Simulation summary

Compound; Space group; Method; Mean atomic volume [Å3/atom]
CaGaBSnO6; R3; HISS; 11.9